Calculated properties

* Si(100)-(2×1), with one H on each dimer atom, surface Si atom (bonded to H and 2 Si, and to O of the adsorbate; 0.1 Å above the adsorbate-free surface's top heavy atom) beside reacted acetic acid (inserted into a surface Si-Si bond), coverage 0.85 per nm²: r2SCAN+rVV10 (remark: other products may be lower) Si-H bond distance 1.49 Å, min. Si-Si bond distance 2.34 Å, longest Si–Si bond length 2.37 Å, silicon–oxygen bond distance to the adsorbate 1.66 Å